1. melt-quenched amorphous 84.3HfO₂–8.1Y₂O₃–7.6ZrO₂ (mol%): r²SCAN+rVV10 (remark: a learned potential made the glass) mean Born charge (Hf) 4.95 e, mean Born charge (O) -2.49 e, mean Born charge (Y) 3.87 e, mean Born charge (Zr) 4.93 e
2. melt-quenched amorphous 60SnO₂–17.6Ga₂O₃–22.4HfO₂ (mol%): r²SCAN+rVV10 (remark: a learned potential made the glass) mean Born charge (Ga) 3.11 e, mean Born charge (Hf) 4.86 e, mean Born charge (O) -2.14 e, mean Born charge (Sn) 4.11 e
3. melt-quenched amorphous 26.6In₂O₃–34.2SnO₂–22.8GeO₂–16.5SiO₂ (mol%): r²SCAN+rVV10 (remark: a learned potential made the glass) mean Born charge (Ge) 3.50 e, mean Born charge (In) 3.34 e, mean Born charge (O) -1.99 e, mean Born charge (Si) 3.37 e, mean Born charge (Sn) 4.01 e
4. melt-quenched amorphous 67.8ZrO₂–13Ta₂O₅–19.2GeO₂ (mol%): r²SCAN+rVV10 (remark: a learned potential made the glass) mean Born charge (Ge) 3.85 e, mean Born charge (O) -2.42 e, mean Born charge (Ta) 5.78 e, mean Born charge (Zr) 5.22 e
5. melt-quenched amorphous As₁₉Si₁₈Sb₅Se₅₈: r²SCAN+rVV10 (remark: a learned potential made the glass) mean Born charge (As) 0.91 e, mean Born charge (Sb) 2.28 e, mean Born charge (Se) -1.20 e, mean Born charge (Si) 2.32 e
6. melt-quenched amorphous Hf₀.₆₄Sr₀.₂₂Sc₀.₁₄O₁.₂₈₆N₀.₂₈₂: r²SCAN+rVV10 (remark: a learned potential made the glass) mean Born charge (Hf) 4.61 e, mean Born charge (N) -3.00 e, mean Born charge (O) -2.47 e, mean Born charge (Sc) 3.61 e, mean Born charge (Sr) 2.60 e
7. melt-quenched amorphous Si₃₃H₂₈N₂₈C₁₁ (2.725 g/cm3): r²SCAN+rVV10 (remark: a learned potential made the glass) mean Born charge (C) -1.99 e, mean Born charge (H) -0.14 e, mean Born charge (N) -2.56 e, mean Born charge (Si) 2.96 e
8. melt-quenched amorphous 47.7SiO₂–36MgO–16.3Al₂O₃ (mol%): r²SCAN+rVV10 (remark: a learned potential made the glass) mean Born charge (Al) 2.73 e, mean Born charge (Mg) 2.03 e, mean Born charge (O) -1.70 e, mean Born charge (Si) 3.07 e
9. melt-quenched amorphous 61.3Al₂O₃–38.7TiO₂ (mol%): r²SCAN+rVV10 (remark: a learned potential made the glass) mean Born charge (Al) 2.94 e, mean Born charge (O) -2.02 e, mean Born charge (Ti) 4.29 e
10. amorphous Ta40Hf28Al16Zr16 oxide: r²SCAN+rVV10 (remark: a learned potential made the glass) mean Born charge (Al) 3.16 e, mean Born charge (Hf) 5.03 e, mean Born charge (O) -2.38 e, mean Born charge (Ta) 5.78 e, mean Born charge (Zr) 5.20 e
11. melt-quenched amorphous As₂₇Sb₂₃Se₅₀: r²SCAN+rVV10 (remark: a learned potential made the glass) mean Born charge (As) 0.81 e, mean Born charge (Sb) 2.99 e, mean Born charge (Se) -1.76 e
12. amorphous Ta71Ti23Ba6 oxide: r²SCAN+rVV10 (remark: a learned potential made the glass) mean Born charge (Ba) 2.98 e, mean Born charge (O) -2.50 e, mean Born charge (Ta) 6.25 e, mean Born charge (Ti) 4.94 e